Calculated properties

## InGaZnO₄ (amorphous, low density, 5.24 g/cm³), Zn atom (bonded to 4 O; 3.65 Å from the defect) at an O vacancy (charge +2; the missing O was bonded to 1 In, 1 Ga and 2 Zn; nearest metals In at 2.3 Å, Zn at 2.4 Å, Zn at 2.5 Å, Ga at 2.8 Å and Zn at 3.4 Å)
r²SCAN results
remark: not checked against measurements; a learned potential made the glass; without the cell's charged background, about 0.2 eV higher per unit of positive charge; with the core hole its sign may differ
initial-state Zn 1s core-level binding energy shift relative to the Zn average in the defect-free film: 0.64 eV
initial-state ΔBE(Zn 1s) vs. the same atom without the defect: 0.34 eV

## amorphous ternary oxide containing indium and zinc in a mole ratio of 1 to 5, Zn atom (bonded to 4 O; 3.67 Å from the defect) at an O vacancy holding one H (charge +1; as H on metal; the missing O was bonded to 3 In; nearest metals In at 2.1 Å, In at 2.2 Å, In at 2.9 Å, In at 3.5 Å and Zn at 3.6 Å)
r²SCAN results
remark: not checked against measurements; a learned potential made the glass; without the cell's charged background, about 0.2 eV higher per unit of positive charge; with the core hole its sign may differ
initial-state Zn 1s core-level binding energy shift relative to the Zn average in the defect-free film: 0.61 eV
initial-state ΔBE(Zn 1s) vs. the same atom without the defect: 0.06 eV

## amorphous In-Ga-Zn-O (In:Ga:Zn = 1:1:4), Zn atom (bonded to 5 O; 3.75 Å from the defect) at an O vacancy holding two H (charge +2; as one H on metal and a hydroxyl; the missing O was bonded to 2 Ga and 1 Zn; nearest metals Ga at 1.8 Å, Zn at 1.9 Å, Ga at 2.0 Å, Ga at 3.2 Å and Ga at 3.4 Å)
r²SCAN results
remark: not checked against measurements; a learned potential made the glass; without the cell's charged background, about 0.2 eV higher per unit of positive charge; with the core hole its sign may differ
initial-state Zn 1s core-level binding energy shift relative to the Zn average in the defect-free film: 0.13 eV
initial-state ΔBE(Zn 1s) vs. the same atom without the defect: 0.03 eV

## amorphous In-Ga-Zn oxide (In:Ga:Zn = 5:1:6), Zn atom (bonded to 4 O; 3.24 Å from the defect) at an O vacancy (charge +2; the missing O was bonded to 4 In; nearest metals In at 1.7 Å, In at 2.1 Å, In at 2.3 Å, In at 2.5 Å and Zn at 3.2 Å)
r²SCAN results
remark: not checked against measurements; a learned potential made the glass; includes a lasting rearrangement of the glass; without the cell's charged background, about 0.2 eV higher per unit of positive charge; with the core hole its sign may differ
initial-state Zn 1s core-level binding energy shift relative to the Zn average in the defect-free film: 0.59 eV
initial-state ΔBE(Zn 1s) vs. the same atom without the defect: 0.35 eV